Task: estimate the r2SCAN+rVV10 result for a free-standing (-101) film of 8 cation layers cut from monoclinic (P21/c) ZrO2 (with 1 × (O added as a peroxide) on each face per 35 Å² cell) (remark: not checked against measurements).
Answer: expansion (+) or contraction (−) of the 1–2 cation layer spacing relative to bulk (numbering starts at the face with the higher vacuum level) -7.0 %, expansion (+) or contraction (−) of the 2–3 cation layer spacing relative to bulk (numbering starts at the face with the higher vacuum level) 2.8 %, expansion (+) or contraction (−) of the 3–4 cation layer spacing relative to bulk (numbering starts at the face with the higher vacuum level) 0.8 %, expansion (+) or contraction (−) of the 4–5 cation layer spacing relative to bulk (numbering starts at the face with the higher vacuum level) -0.7 %, expansion (+) or contraction (−) of the 5–6 cation layer spacing relative to bulk (numbering starts at the face with the higher vacuum level) 1.0 % and expansion (+) or contraction (−) of the 6–7 cation layer spacing relative to bulk (numbering starts at the face with the higher vacuum level) -0.5 %

Q: What does r2SCAN+rVV10 give for a freestanding (100)-oriented HfO2 thin film 6 cation layers thick, cut from the ferroelectric orthorhombic Pca2_1 phase (top and bottom surfaces each with 1 adsorbed HCl per 25 Å² cell, polar direction c) (remark: not checked against measurements)?
A: The bulk-referenced out-of-plane strain between cation planes 1 and 2 (labeled from the surface, two-face average) is 0.6 %, the bulk-referenced out-of-plane strain between cation planes 2 and 3 (labeled from the surface, two-face average) is 0.5 % and the bulk-referenced out-of-plane strain between cation planes 3 and 4 (labeled from the surface, two-face average) is 0.3 %.